We ran r²SCAN on a (100)-oriented surface of calcium ferrite-type Al2CaO4 and found that its ionization energy is 3.37 eV.
When hexagonal Nd4O13Si3Sr [P63] is calculated with r²SCAN (remark: 4f levels left out), the theoretical band gap is 5.37 eV.
When orthorhombic NbTe3 [Cmcm] is calculated with optB86b-vdW, the volume is 26.4 Å³ per atom.
We ran HSEsol on rhombohedral GaInO4Zn [R3m] and found that its volume is 11.4 Å³ per atom.
We ran r2SCAN+rVV10 on a (110)-oriented surface of tetragonal Al2BaTe4 [P4/nbm] and found that its surface energy is 0.44 J/m².
When the (40-1) surface of La2BC [C2/m] is calculated with r²SCAN, the work function is 2.52 eV.
We ran rev-vdW-DF2 on orthorhombic Ba7In3O2 [Cmmm] and found that its magnetic moment is 0.00 μB per atom.
We ran HSE on monoclinic ordered CuGa0.5Al0.5TeS [C2] and found that its volume is 23.0 Å³ per atom.
We ran r²SCAN on rhombohedral Al4CdSSb4 [R3m] and found that its shear modulus is 29 GPa and its Young's modulus is 75 GPa.
We ran r2SCAN+rVV10 on Ca3AsN [Pnma] and found that its shear modulus is 50 GPa and its Young's modulus is 121 GPa.
We ran r²SCAN on rock-salt LaSe [Fm-3m] and found that its formation energy is -2.26 eV per atom. In experiments on LaSe (Fm-3m), the formation enthalpy is -405 kJ/mol (cubic, 298 K).
When tetragonal BaCuTe2 [P4/nmm] is calculated with r²SCAN, the theoretical band gap is 0.00 eV.